formula & space group & case & functional & remark & result \\
\hline
CuAlSe2 & P42/m & Zn substituting for Cu, 1 in 8 & HSE & doubtful: the cell's symmetry or starting geometry may have kept it from a lower structure & substitutional energy 1.23 eV \\
FePt2Ni2 & R3m & - & PET-OMat-S (machine-learned potential) & - & elastic stiffness c44 71.87 GPa; VRH Poisson's ratio 0.314; polycrystalline longitudinal elastic wave velocity v_l 4.738 km/s; shear sound speed (polycrystalline) 2.469 km/s; Debye temperature from elastic wave velocities 347.9 K \\
Mg2LaPt2 & I4/mmm & - & r²SCAN & - & lattice parameter a 4.124 angstrom; cell length c 12.43 angstrom \\
TiV2N & P4/nmm & neutral N vacancy defect, pure-element reservoirs, 32-atom supercell & HSE & doubtful: it includes the strain energy of another functional's geometry & formation enthalpy 3.94 eV \\
Ti2TaFe & P4/mmm & - & BEEF-vdW & doubtful: it includes the strain energy of another functional's geometry & enthalpy of formation -0.15 eV per atom \\
Sc2InAl3N6 & P-3m1 & Ge-on-Al substitution (site 2 of 2), 1 out of 12 & r²SCAN & - & calculated maximum bandgap in the neighbourhood of the Fermi energy 1.508 eV; calculated occupied-unoccupied gap 0.000 eV \\
RhSbO4 & P21/c & (010)-oriented surface, t_film = 4.6 Å & r2SCAN+rVV10 & - & surface energy 1.57 J m-2 \\
Ti2WMn3 & P4/mmm & Fe-on-Mn substitution (8-fold site), dopant: Fe, 8.33% & GGA-PBEsol & doubtful & total magnetic moment per cell 0.835 Bohr magnetons; maximum site-projected spin moment 0.267 Bohr magnetons \\
Hf3Pd12Ag & P4/mmm & neutral Ag-on-Hf antisite defect (site 1 of 2), supercell of 32 atoms & r²SCAN & - & mean outward relaxation of the nearest neighbours around the defect 0.022 angstrom; largest displacement of a host atom 0.088 angstrom \\
Mg5PdZn2 & Fmmm & Co-on-Pd substitution, 1 out of 8 & r²SCAN & doubtful & substitutional energy 2.38 eV \\
Li2CaGe & Fm-3m & - & vdW-DF-cx & - & calculated occupied-unoccupied gap 0.000 eV \\
Ta2Rh3 & Fdd2 & (010)-oriented surface, t_film = 6.6 Å & HSE & - & calculated energy gap 0.00 eV \\